compound	symmetry	theory	ratio of absorption cross-section to particle volume for a small sphere suspended in water at wavelengths of 400 to 700 nm [μm²/μm³]	ratio of absorption cross-section to particle volume for a small sphere suspended in water at wavelengths of 700 to 1350 nm [μm²/μm³]
hexagonal Nb3InB2	P6_3/mmc	r²SCAN	11	4.5
tetragonal Pd12CuGa3	P4/mmm	r²SCAN	16	4.5
rhombohedral Y2Ni2Ir5	R-3m	r²SCAN	12	3.2
monoclinic La8RhIn2	C2/m	r²SCAN	15	4.2
tetragonal Y5Rh4Au	P4/mmm	r²SCAN	25	5.8
tetragonal Ta3Mn2Rh	P4/mmm	r²SCAN	8.7	4.3
hexagonal Sc3Pd2Al3Si	P-62m	r²SCAN	17	4.0
orthorhombic Ni5Zn3	Cmmm	r²SCAN	21	3.9
tetragonal IrPt4Cu3	I4/mmm	r²SCAN	11	2.2
monoclinic La5B2O2N4	C2/m	r²SCAN	14	21
ScHf5Fe6	Immm	r²SCAN	9.2	3.3
trigonal SrAu8Bi3	P3m1	r²SCAN	13	3.4
ScMgRh	I4mm	r²SCAN	18	6.4
monoclinic Mg3Ru5P4	Pm	r²SCAN	12	4.9
tetragonal W2Rh9Zn	P4/mmm	r²SCAN	6.4	2.5
tetragonal ScCu2Ge2	I4/mmm	r²SCAN	17	5.3
tetragonal YCoIrB2	I-4m2	r²SCAN	18	7.4
monoclinic Ni4ZnN	C2/c	r²SCAN	17	5.4
Ba2MgAu4Sn3	P-4m2	r²SCAN	20	7.0
orthorhombic Y5CoAg2	Pbam	r²SCAN	23	6.0
rhombohedral Au2AlSn	R-3m	r²SCAN	11	2.8
MgPdPt3	P21/m	r²SCAN	12	3.4
tetragonal WFeNi2	I4/mmm	r²SCAN	7.9	4.1
Mg3IrCu	Cmcm	r²SCAN	22	4.1
orthorhombic Cu2Zn3Al	Fddd	r²SCAN	11	2.8
orthorhombic Ni5Si2P3	Pbca	r²SCAN	14	4.8
tetragonal CaRh2GaSi	I4mm	r²SCAN	18	7.0
cubic Zr6CuZn	Pm-3	r²SCAN	14	3.2
tetragonal LaNi2SnAs	P4/nmm	r²SCAN	19	6.7
Ba2Cu3	R-3m	r²SCAN	26	10
tetragonal TiPd6Te	P4/mmm	r²SCAN	11	4.1
trigonal Bi2SbTe3	P-3m1	r2SCAN+rVV10	7.0	1.7